Computed values

| Formula | Symmetry | Method | Remark | Mixing energy relative to BiNbCl8 and SbNbCl8 in the P2 structure [meV/atom] |
|---|---|---|---|---|
| BiSbNb2Cl16 | C2 | DFT (PBE) | doubtful: it includes the strain energy of another functional's geometry | -0.197 |